Simulation summary

formula  space group  case  measured  method  remark  result
NiAs-type PtSn  P63/mmc  -0.8% biaxial strain in the (11-20) plane  unstrained PtSn (B8_1, P63/mmc): band gap 0 eV (a metal, no gap)  mBEEF  -  calculated band gap 0.00 eV
Al2BAs3  I-4m2  -1.5% biaxial strain in the (001) plane  -  r2SCAN  -  volume 19.3 Å³ per atom
rhombohedral CsRbS  R-3m, rhombohedral  -  -  PBEsol  -  elastic constant C33 24.08 GPa; elastic constant C44 8.71 GPa; Poisson's ratio (Hill average) 0.310; longitudinal speed of sound in a polycrystal 2.752 km/s; transverse speed of sound in a polycrystal 1.443 km/s; elastic Debye temperature 140.0 K
trigonal GaIn6N8Y  P3m1, trigonal  -  -  PBEsol  -  bulk modulus 135 GPa
monoclinic In2N2P3Sc3  C2/m, monoclinic  -  -  PET-OMAD-S (machine-learned potential)  doubtful: the cell and its end members may not have kept one structure  energy of mixing from In2Sc3N5 and In2Sc3P5 in the C2/m structure 162.4 meV/atom
ScNiF6  R-3  -  -  r²SCAN+rVV10  -  net moment 0.38 μB per atom
CaMg3Se4  Cm  -3.6% uniaxial strain along [010], other dimensions held  -  HSE12s  -  calculated band gap 3.63 eV
orthorhombic MoPt3  Pmmn, orthorhombic  +1.6% biaxial strain in the (100) plane  -  PET-OMat-S (machine-learned potential)  without LO-TO splitting  top optical phonon 187 cm⁻¹